Simulation summary

With DLPNO-CCSD(T)/CBS//B3LYP-D4 plus ωB97M-V/SMD solvation, we obtain for the formation of Sc(OH)2(NH2)(H2O) and ScF2Cl(H2O) from HCl and Sc(OH)2(NHScF2(H2O))(H2O) in aqueous solution (undissociated species, c = 1 mol/L, pure H2O as implicit solvent only) (remark: checked against only a few measurements) a Gibbs energy of reaction at 25 °C of -109.0 kJ/mol.

Calculations on the HCl + Se(GeH3)(GeH2OH) reaction yielding SeH(GeH3) + GeH2Cl(OH) in water (undissociated species, c = 1 mol/L, pure H2O as implicit solvent only) with r2SCAN-D4/SMD//B3LYP-D4 (remark: checked against only a few measurements) yield a Gibbs energy of reaction at 25 °C of -23.2 kJ/mol.